Calculated properties

r²SCAN run on PbMgSe2 in P-3m1, No. 164 finished: volume = 25.1 Å³ per atom
r²SCAN run on Ti6PtAl in Pm-3 finished: density of states within about 0.2 eV of the Fermi level = 1.333 states/eV per atom
LDA run on Ti5Rh4Cu in P4/mmm, No. 123 (remark: doubtful) finished: density of states within about 0.2 eV of the Fermi level = 1.113 states/eV per atom
HSE06 run on PtZn2 in P-3m1 (remark: doubtful) finished: mean Fermi velocity = 10.51 10⁵ m/s
PBEsol run on Hf3Si2 in P4/mbm, -3% biaxial strain in the (110) plane, other dimensions held finished: lowest optical phonon at the zone centre (negative if imaginary) = 104.2 cm⁻¹
PET-OMat-S (machine-learned potential) run on γ'-molybdenum monocarbide in P63/mmc, No. 194, cell parameters taken from MoN finished: lowest optical phonon at the zone centre (negative if imaginary) = 128.3 cm⁻¹
optB88-vdW run on TaNbWCu in P4mm finished: volume = 16.1 Å³ per atom
r²SCAN run on Cu2CaTe2 in P-3m1, No. 164 (remark: without LO-TO splitting) finished: top optical phonon = 193 cm⁻¹